Computed values

- gaseous Mo(EtCp)H2, name: (ethylcyclopentadienyl)dihydridomolybdenum: ωB97M-V//ωB97X-D3(BJ) ground state multiplicity M 4